DFT results

## Cd2MgS2Te in Imm2
PET-OMAD-S (machine-learned potential) results
formation energy: -0.72 eV/atom